With r2SCAN meta-GGA, we obtain for Sr3MgPtO6 (R-3c) a B0 of 119 GPa. With r²SCAN+rVV10, we obtain for orthorhombic Cu3AsP (Cmcm) a formation enthalpy of -0.01 eV/atom. Calculations on monoclinic Li3Mn2(CO3)3F (Cc) with a test of r²SCAN+U's magnetic order (no splitting calculated) (remark: not an altermagnet, but too close in energy to one to be ranked) yield an average altermagnetic splitting ⟨ΔE⟩ from HSE06 of 0.000 eV. Calculations on Sb2SiSe7 (P1) with r²SCAN+rVV10 yield a computed lowest direct bandgap of 1.25 eV. With r²SCAN+D4, we obtain for rhombohedral Bi2Sb2Se3 (R-3m) a B0 of 32 GPa. Calculations on NiBSb2 (P21/c) with r²SCAN+rVV10 yield a mass density of 7.05 g cm⁻³, an energy relative to the most stable decomposition products of 95 meV/atom, a cohesive energy (E_coh) of 4.26 eV/atom and a DOS at EF of 0.33 per eV per atom. Calculations on monoclinic CuNi2O3 (C2/c) with r²SCAN+U yield a mass density of 6.78 g cm⁻³ and an energy relative to the most stable decomposition products of 41 meV/atom. Calculations on Nd2PdPb (I4/mmm) with r2SCAN meta-GGA (remark: 4f moments left out; the magnetic order is undecided) yield a net magnetization of 0.07 Bohr magnetons per atom. Calculations on rhombohedral UZrMo4 (R3m) with r2SCAN meta-GGA yield a maximum atomic magnetic moment μ_max of 2.03 Bohr magnetons, a μ0M of 0.00 T, an abs(P(EF)) of 0.00 % and an energy by which FM order is favored over the best competing order of -6 meV per magnetic atom. With r2SCAN meta-GGA, we obtain for Al2WN4 (I-42d) a formation enthalpy of -1.03 eV/atom. Calculations on Mg3MnNi3Rh (R-3m) with r2SCAN meta-GGA yield a maximum atomic magnetic moment μ_max of 3.84 Bohr magnetons, a μ0M of 0.52 T, an abs(P(EF)) of 18 % and an energy by which FM order is favored over the best competing order of 62 meV per magnetic atom. Calculations on rhombohedral GeMo2Te5 (R3m) with HSE06 hybrid DFT yield a computed lowest direct bandgap of 1.22 eV and a computed band gap with SOC of 0.00 eV. Calculations on tetragonal Mn2CuGa (P4/mmm) with r2SCAN meta-GGA yield an energy of the FM state above the lowest magnetic order (collinear or noncollinear) of 18 meV per magnetic atom. With r2SCAN meta-GGA, we obtain for EuTiCr3As5 (R3m) a maximum atomic magnetic moment μ_max of 6.72 Bohr magnetons, a μ0M of 0.27 T, an abs(P(EF)) of 62 % and an energy by which FM order is favored over the best competing order of -31.7 meV per magnetic atom. Calculations on the (10-12) surface of La2Re3O9 (P-3c1) with r2SCAN meta-GGA (remark: may be polar) yield a surface energy of 1.48 J/m². Calculations on tetragonal Li12AgTi5Si6O29 (P4mm) with HSE06 hybrid DFT yield a formation enthalpy of -2.67 eV/atom. With r2SCAN meta-GGA, we obtain for Lu3CuO5 (P21/c) a mean atomic volume of 14.2 A^3/atom. Calculations on trigonal Ge3Te2Se (10-11) (P-3m1) with r²SCAN+rVV10 (remark: perhaps lowered by a distortion) yield a surface energy of 0.37 J/m². With r²SCAN+rVV10, we obtain for Ti2O3(SO4) (C2) a mean atomic volume of 10.9 A^3/atom. Calculations on trigonal Ag3Sn6As (P-3m1) with r2SCAN meta-GGA yield a formation enthalpy of 0.13 eV/atom. With r2SCAN meta-GGA, we obtain for monoclinic Cs3Fe2GaO6 (P21) a mass density of 5.14 g cm⁻³, an energy relative to the most stable decomposition products of -4 meV/atom and a cohesive energy (E_coh) of 4.45 eV/atom. With r2SCAN meta-GGA, we obtain for orthorhombic MgSc2S4 (magnesium scandium sulfide) (Pbam) a net magnetization of 0.00 Bohr magnetons per atom. Calculations on monoclinic Li2Mn(CO3)2(O2) (C2/c) with r²SCAN+U yield a mass density of 2.73 g cm⁻³ and an energy relative to the most stable decomposition products of 158 meV/atom. With HSE06 hybrid DFT, we obtain for rhombohedral Y3ScP4 (R3m) a computed electronic band gap of 0.07 eV. With r2SCAN meta-GGA, we obtain for orthorhombic HfNiSi (013) (Pnma) (treated as non-magnetic) an electron work function of 4.23 eV. With r²SCAN+U, we obtain for monoclinic HoCoB5O10 (P21/c) (remark: 4f levels left out) a computed lowest direct bandgap of 3.93 eV. Calculations on monoclinic Fe4AlGeO8 (100) (P21) with r2SCAN meta-GGA yield an ionization energy of 4.44 eV. Calculations on tetragonal Cu2MgGeSe4 (I-4) (light: sun, lifetime: 1, gap: HSE06, bands: hse06) with AMSET (on HSE06's bands) yield an electron drift mobility in the PV cell of 1082.3 cm2/V·s and a hole mobility μp in the solar cell of 96.1 cm2/V·s. Calculations on CuFe2O2F4 (P42/mnm) with r²SCAN+U+rVV10 yield a mean atomic volume of 10.9 A^3/atom. Calculations on trigonal AgTaSb2Te6 (P3) with r²SCAN+rVV10 yield a formation enthalpy of -0.15 eV/atom. With r²SCAN+rVV10, we obtain for tetragonal Au2MoO4(CO2) (P42/nnm) a formation enthalpy of -1.03 eV/atom. Calculations on tetragonal Na2RaSiO4 (I-42m) with r2SCAN meta-GGA yield a first-step gravimetric water uptake from ice, relative to the starting solid of 2.0 %.